| compound | symmetry | case | functional | remark | smallest-magnitude principal value of the ¹⁹⁵Pt hyperfine tensor [MHz] | ¹⁹⁵Pt principal hyperfine coupling constant (second largest in magnitude) [MHz] | ¹⁹⁵Pt principal hyperfine coupling constant (largest in magnitude) [MHz] | core-polarization part of the isotropic ¹⁹⁵Pt hyperfine coupling [MHz] |
|---|---|---|---|---|---|---|---|---|
| Si | - | platinum interstitial, charge +1, spin 1/2, about C2h symmetry, nucleus: Pt with 6 Si at 2.38 to 2.43 Å, part of the defect, 2.38 Å from the atom with the most spin | HSE06 hybrid DFT | transition-metal guests' couplings missed their lab check; probably depends on the cell's size; much of the isotropic part may be the PAW potential's error; the orbital term is left out, and may be large | -313 | -317 | -411 | -184 |
| InGaZnO4 | P2/m | Pt on Ga's site, Ga and Zn ordered in rows, charge 0, spin 1/2, about Cs symmetry, nucleus: Pt with 5 O at 2.02 to 2.18 Å, part of the defect and with the most spin | HSE06 hybrid DFT | transition-metal guests' couplings missed their lab check; much of the isotropic part may be the PAW potential's error; the orbital term is left out, and may be large | 655 | 921 | 1519 | -1045 |
| β-Si3N4 | - | platinum interstitial, charge -1, spin 1/2, about C3h symmetry, nucleus: Pt with 9 N at 2.55 to 2.93 Å and 3 Si at 2.58 Å, part of the defect and with the most spin | HSE06 hybrid DFT | transition-metal guests' couplings missed their lab check; this charge is never the stable one; much of the isotropic part may be the PAW potential's error; the orbital term is left out, and may be large | 26371 | 26371 | 26425 | 192 |